Simulation summary

DFT (r2SCAN) run on excess carbon atom in a-Ta2N, mean over cells, at the highest saddle of the easiest endless path (remark: a learned potential made the glass) finished: distance from C to the nearest host atom = 2.00 Å, coordination number of C = 4.7
DFT (r2SCAN) run on an extra C atom in amorphous Ru50Ta50, mean over cells, at the highest saddle of the easiest endless path (remark: a learned potential made the glass) finished: distance from C to the nearest host atom = 2.00 Å, coordination number of C = 4.7